First-principles data

1. GaP (F-43m) with Ge on 3.12% of the P sites (7.7×10²⁰ cm⁻³), periodic array of neutral dopants, at the undoped r2SCAN lattice, no spin-orbit coupling: TASK on r²SCAN geometries (remark: the same calculation in HSE06 missed its lab check) m*_opt (holes) 0.442 m_0, plasma energy Ep without background dielectric screening 1.55 eV
2. Ge:Mg (Fd-3m, [Mg] = 3.4×10²⁰ cm⁻³, 0.781% of Ge sites), neutral dopants in a periodic supercell, undoped r2SCAN lattice parameters, without SOC, CBM taken at L: DFT-r2SCAN (remark: the same calculation in HSE06 missed its lab check; the band is ill-defined at some k-points; the mass is rough, as the band is strongly mixed) m*_opt (holes) 0.342 m_0, plasma energy Ep without background dielectric screening 1.66 eV